At the DFT (LDA) level, TaSbO5 in Pm, #6 (+1.6% biaxial strain in the (100) plane) shows an electron effective mass of 0.48 m0. At the AM05 level, Li2TaNbO6 in R3, #146 (+2.4% biaxial strain in the (0001) plane) shows an electron effective mass of 1.20 m0. At the DFT (LDA) level, SrCa3Zn2N4 in Amm2, #38 (+1.5% biaxial strain in the (001) plane, other dimensions held) shows an electron effective mass of 0.33 m0. At the rev-vdW-DF2 level, B6N5As in P-6m2, #187 shows an electron effective mass of 0.09 m0. According to DFT (LDA), cubic calcium titanium trioxide has an electron effective mass of 0.52 m0. At the DFT (LDA) level, CsRbFCl in P4mm, #99 shows an electron effective mass of 0.45 m0. According to DFT-PBEsol, Ge2ZrSnO6 in R3m, #160 (+2% biaxial strain in the (10-10) plane) has an electron effective mass of 0.79 m0. At the DFT-PBE level, GeSi13 in Cm, #8 shows an electron effective mass of 0.26 m0. At the PBE+U level, LiCa2LaTi4O12 in I4/mmm, #139 (at 4 GPa) shows an electron effective mass of 0.62 m0. According to DFT (LDA), a sheet of BiSbGa2Te6 has an electron effective mass of 0.19 m0. At the GFN1-xTB (tight binding) level, BN (boron nitride) in P-6m2, #187 (-1.5% biaxial strain in the (0001) plane) (remark: doubtful) shows an electron effective mass of 1.51 m0. At the PBE+D3(BJ) level, Al3P2As in P3m1 shows an electron effective mass of 0.32 m0.